Calculated properties

Task: estimate the DFT-PBEsol result for rutile-structured TiO2 with Ti-site Sn substitution (1 in 8 f.u.) (stress-free, space group C2/m, the ideal rutile cell's axes a ≤ b, single domain at 0 K and fixed strain) (remark: the same calculation in r2SCAN+rVV10 missed its lab check; undoped rutile TiO2 comes out much too soft).
Answer: mean static permittivity 281, static permittivity along a 279, static permittivity along b 279 and static permittivity along c 285

Task: estimate the r²SCAN+rVV10 with PBEsol's Born charges and ε∞ result for perovskite-phase LaScO3 (single-domain (110) film, +2% biaxial epitaxial strain, Pnma, a_pc ≤ b_pc, at 0 K and constant strain) (remark: not checked against measurements).
Answer: mean static permittivity 31.4, static permittivity normal to the film 31.1, static permittivity along a 30.1, static permittivity along b 30.1 and static permittivity along c 34.1

Q: What does r²SCAN+rVV10 with PBEsol's Born charges and ε∞ give for SrTiO3 (perovskite, 8 f.u. cell, 4 Ca in place of Sr) (one quasi-random cell, (001) film clamped to the lattice of LaNiO3, space group Pm, pseudocubic axes a ≤ b, single domain at 0 K and fixed strain) (remark: this method missed its lab check; the perovskite cell's tilts and polarity may come from its cation order; for one orientation of the dopants; the cell is polar, so this may be a frozen ferroelectric's response; omits the quantum motion that keeps real SrTiO3 non-polar)?
A: The mean static permittivity is 101, the static permittivity normal to the film is 55.1, the static permittivity along a is 101, the static permittivity along b is 145 and the static permittivity along c is 55.1.

Q: What does DFT-PBEsol give for the tetragonal (P42/nmc) phase of Hf0.5Zr0.5O2 doped with Sb on 12.5% of cation sites, with 3.12% of the O sites vacant for charge compensation (no applied stress, one SQS realization with cell contents Hf14Zr14Sb4O62) (remark: the same calculation in r2SCAN+rVV10 missed its lab check; the tetragonal cell is distorted, and is tetragonal only on average)?
A: The mean static permittivity (at fixed strain) is 34.8, the lowest principal static permittivity (at fixed strain) is 25.4, the middle principal static permittivity (at fixed strain) is 35.8 and the highest principal static permittivity (at fixed strain) is 43.2.

Q: What does r²SCAN+rVV10 with PBEsol's Born charges and ε∞ give for rutile TiO2 ((100) film clamped to the lattice of IrO2, space group Pnn2, the ideal rutile cell's axes, single domain at 0 K and fixed strain) (remark: this method missed its lab check; the cell is polar, so this may be a frozen ferroelectric's response; undoped rutile TiO2 comes out much too soft)?
A: The mean static permittivity is 71.3, the static permittivity normal to the film is 85.5, the static permittivity along a is 85.5, the static permittivity along b is 80.8 and the static permittivity along c is 47.6.

Task: estimate the DFT (LDA) result for polar Pca2₁ ZrO2 with cation-site fractions of 6.25% Ga and 6.25% Nb (no applied stress, one SQS realization with cell contents Zr28Ga2Nb2O64).
Answer: mean static permittivity (at fixed strain) 25.8, static permittivity along the long axis a (at fixed strain) 21.4, static permittivity along b (at fixed strain) 28.2 and static permittivity along the polar axis c (at fixed strain) 27.9

Q: What does r²SCAN+rVV10 with PBEsol's Born charges and ε∞ give for Sr3Ti2O7 (Ruddlesden-Popper) ((001) film at -2% biaxial strain, space group Ccce, the ideal Ruddlesden-Popper cell's axes a ≤ b, single domain at 0 K and fixed strain) (remark: this method missed its lab check)?
A: The mean static permittivity is 52.9, the static permittivity normal to the film is 34.5, the static permittivity along a is 62.1, the static permittivity along b is 62.1 and the static permittivity along c is 34.5.

Q: What does DFT (LDA) give for P21/c Hf0.5Zr0.5O2 co-doped with 6.25% La on the cation sublattice and 3.12% F on the anion sublattice (no applied stress, one SQS realization with cell contents Hf15Zr15La2O62F2)?
A: The mean static permittivity (at fixed strain) is 18.9, the lowest principal static permittivity (at fixed strain) is 15.8, the middle principal static permittivity (at fixed strain) is 19.5 and the highest principal static permittivity (at fixed strain) is 21.6.

Q: What does r²SCAN+rVV10 with PBEsol's Born charges and ε∞ give for TiO2 in its rutile form ((001) film at +0.5% biaxial strain, space group I212121, the ideal rutile cell's axes a ≤ b, single domain at 0 K and fixed strain) (remark: this method missed its lab check; its symmetry isn't settled; undoped rutile TiO2 comes out much too soft)?
A: The mean static permittivity is 365, the static permittivity normal to the film is 494, the static permittivity along a is 300, the static permittivity along b is 300 and the static permittivity along c is 494.

Task: estimate the DFT-PBEsol result for charge-compensated Gd/Ce co-doped polar orthorhombic Hf0.5Zr0.5O2 (Pca2_1) with Gd on 6.25% and Ce on 3.12% of cation sites and vacancies on 1.56% of O sites (no applied stress, one SQS realization with cell contents Zr15Hf14Gd2CeO63).
Answer: mean static permittivity (at fixed strain) 25.3, static permittivity along the long axis a (at fixed strain) 22.0, static permittivity along b (at fixed strain) 27.0 and static permittivity along the polar axis c (at fixed strain) 27.0

Task: estimate the r²SCAN+rVV10 result for tetragonal (P42/nmc) Hf0.5Zr0.5O2 with N on 1.56% of the anion sites and F on 1.56% of the anion sites (stress-free, one quasi-random Hf16Zr16O62NF cell) (remark: this method missed its lab check; functionals disagree widely).
Answer: mean static permittivity (at fixed strain) 61.6, lowest principal static permittivity (at fixed strain) 18.5, middle principal static permittivity (at fixed strain) 70.5 and highest principal static permittivity (at fixed strain) 95.7

Q: What does DFT (LDA) give for perovskite BaTiO3 ((111) film clamped to the lattice of SrRuO3, space group R3m, pseudocubic axes a ≤ b ≤ c, single domain at 0 K and fixed strain) (remark: the same calculation in r2SCAN+rVV10 missed its lab check; functionals disagree over twofold along one direction; the cell is polar, so this may be a frozen ferroelectric's response)?
A: The mean static permittivity is 162, the static permittivity normal to the film is 146, the static permittivity along a is 174, the static permittivity along b is 156 and the static permittivity along c is 156.

Q: What does hybrid DFT (HSE06) give for polar orthorhombic (Pca2_1) HfO2, Ce on 6.25% of cation sites, dopants filling adjacent cation planes in turn, planes normal to the polar phase's c axis (Hf30Ce2O64 supercell, cell shape and volume relaxed to zero stress)?
A: The mean static permittivity (at fixed strain) is 22.0, the static permittivity along the long axis a (at fixed strain) is 19.3, the static permittivity along b (at fixed strain) is 23.6 and the static permittivity along the polar axis c (at fixed strain) is 23.2.

Q: What does DFT-PBEsol give for polar o-HfO2 with 12.5% of the cations replaced by Ti ((111) film, biaxial strain ε = -2%, one quasi-random cation arrangement in a Hf28Ti4O64 cell) (remark: not checked against measurements)?
A: The mean static permittivity (at fixed strain) is 24.3, the static permittivity normal to the film (at fixed strain) is 26.4, the mean optical permittivity is 5.47, the static permittivity along the long axis a (at fixed strain) is 21.9, the static permittivity along b (at fixed strain) is 26.6 and the static permittivity along the polar axis c (at fixed strain) is 24.3.

Task: estimate the DFT (LDA) result for HfO2 with the monoclinic P21/c structure and 6.25% cationic substitution by Sn (coherent with the (111) plane of the polar phase at 0% biaxial strain, in its own most stable orientation, one SQS supercell (Hf30Sn2O64)) (remark: not checked against measurements; the monoclinic phase is strongly distorted).
Answer: mean static permittivity (at fixed strain) 22.6, static permittivity normal to the film (at fixed strain, with its long axis at about 55° to the film's normal, its twofold axis at about 55° to the film's normal and the normal within its acute angle) 19.7, mean optical permittivity 4.95, lowest principal static permittivity (at fixed strain) 15.0, middle principal static permittivity (at fixed strain) 21.2 and highest principal static permittivity (at fixed strain) 31.7

Q: What does DFT-PBEsol give for tetragonal ZrO2 in P42/nmc with Ce on 12.5% of cation sites, dopants filling adjacent cation planes in sequence, normal to b of the polar phase (Zr28Ce4O64 supercell, cell shape and volume relaxed to zero stress) (remark: the same calculation in r2SCAN+rVV10 missed its lab check)?
A: The mean static permittivity (at fixed strain) is 49.0, the lowest principal static permittivity (at fixed strain) is 22.5, the middle principal static permittivity (at fixed strain) is 58.4 and the highest principal static permittivity (at fixed strain) is 66.3.